## GaInNa2Ge4N8 (P1)
HSE06 results
calculated band gap: 2.88 eV

## Zn4PS2Br(010) slab (Pc)
r2SCAN results
ionization potential: 5.89 eV

## HgLi2Br4 (Fd-3m)
r²SCAN+rVV10 results
net moment: 0.00 μB per atom

## Y7RbTe20 (Cmcm)
PBEsol results
volume: 32.5 Å³ per atom

## Ni2Pt (P2/m)
r2SCAN results
energy of formation: -0.09 eV per atom

## Be3MgPo2Te2 (P-4m2), H_i center
r²SCAN+rVV10, against HSE06's band edges results
defect's donor level, below the conduction-band bottom: 1.98 eV
defect's acceptor level, above the valence-band top: 0.45 eV
defect's deepest level, from the nearer band edge: 0.45 eV
formation energy of interstitial H⁺ at the valence-band top: 1.40 eV

## ordered Mg0.75Cd0.25Se(010) slab (Pmn2_1), atoms: as cut, against: water
HSE06, as a correction to r²SCAN+rVV10 results
ionisation energy by HSE06: 5.82 eV
electron affinity by HSE06: 2.55 eV

## ErCsO2 (P6_3/mmc)
HSE06 results
remark: 4f levels left out
calculated least direct gap: 4.44 eV
calculated band gap with spin-orbit coupling: 4.13 eV

## HgLiNaSiS4(001) slab (I-4)
HSE06, as a correction to r²SCAN+rVV10 results
remark: from the mean of two faces 1.4 eV apart; about 0.5 eV more on a face of like energy
ionisation energy by HSE06 at the most stable face: 6.23 eV
electron affinity by HSE06: 2.96 eV

## Fe2O3 (iron sesquioxide) (C2/m)
r²SCAN+U results
density: 4.78 g/cm³
energy above competing phases: 45 meV/atom
experiment: Fe2O3 (hematite, R-3c): density = 5.26 g/cm³ (specific gravity)

## Al2Zn15Mg14Si29P60 (I-4)
LAK results
net moment: 0.00 μB per atom

## Ta10Se5S14 (R3)
r²SCAN+rVV10 results
remark: the magnetic order is undecided
net moment: 0.00 μB per atom

## Bi2La5O12 (C2/m)
r²SCAN+rVV10 results
elongation of the equilibrium shape: 1.2
flatness of the equilibrium shape: 1.13
share of the equilibrium shape on its main form of face: 23 %
mean surface energy of the equilibrium shape: 0.78 J/m²
formation energy of a 5 nm particle: -2.741 eV per atom
sphericity of the equilibrium shape: 0.93

## ordered SnSe0.75S1.25 (P3m1)
r²SCAN+rVV10 results
shear modulus: 21 GPa
Young's modulus: 53 GPa

## Cs3Bi2P3O12 (C2/c)
r2SCAN results
density: 5.52 g/cm³
energy above competing phases: 32 meV/atom
cohesive energy: 4.73 eV/atom

## Pd20Te7(01-12) slab (R-3)
r2SCAN results
remark: on (01−12), with the saddle 0.72 eV below the gas
barrier to splitting gaseous H2S in r2SCAN: 0.00 eV